DFT results

Crystal  Case  Functional  Remark  Result
single Cu impurity atom in glassy SiOₓ with x = 1.5  charge +1, Fermi level at mid-gap, mean over cells' lowest sites  DD-PBE0 on r2SCAN geometries  not checked against measurements; the glass is a bond-switching model; the glass settled further in some cells  E_sol vs. isolated Cu atom -0.77 eV
extra antimony atom in organosilicate glass (SiCOH) in which every Si bears one methyl group  charge 0, mean over cells' lowest sites  DFT (r2SCAN)  not checked against measurements; the glass is a bond-switching model  formation energy in the Sb-rich limit (bulk Sb reference) 2.11 eV; E_sol vs. isolated Sb atom -0.43 eV